{"compound": "Co3Fe", "space_group": "No. 221", "method": "SCAN", "magnetization M [μB/atom]": 2.04}